Calculated properties

Task: estimate the optB88-vdW result for yttrium iron platinum silicide (Y2FePt3Si4) (C222).
Answer: density of states within about 0.4 eV of the Fermi level 0.436 states/eV per atom

Q: What does r2SCAN+rVV10+SOC give for strontium lead fluoride (SrPb2F6) (Immm)?
A: The volume is 16.7 Å³ per atom.

Q: What does DFT-LDA give for the (10-10) face of tantalum carbide (Ta2C) (P-31m) (17.1 Å film)?
A: The density of states within about 0.2 eV of the Fermi level is 0.485 states/eV per atom.

Q: What does HISS give for the (0 1 0) face of CuAlSSe (Cc) (3.8 Å film)?
A: The electron affinity is 2.89 eV.

Task: estimate the r2SCAN-L result for Zr replacing Ti in titanium niobium silicide (Ti2NbSi2) (P4/mbm) (1 in 12).
Answer: density of states within about 0.4 eV of the Fermi level 0.521 states/eV per atom

Task: estimate the HSE06 hybrid DFT result for the (110) surface of Mg4Cu5Zn (P4/mmm) (4.4 Å film).
Answer: work function 3.53 eV

Q: What does DFT-LDA give for the (110) surface of Fe2PtAu (P4/mmm) (5.7 Å film)?
A: The density of states within about 0.2 eV of the Fermi level is 0.961 states/eV per atom, the spin polarisation near the Fermi level is -60.58 % and the largest spin moment on one atom is 2.944 μB.

Q: What does r2SCAN+D3(BJ) give for the (11-20) surface of Sc2SnN (R-3m) (8.2 Å film)?
A: The density of states within about 0.2 eV of the Fermi level is 0.482 states/eV per atom.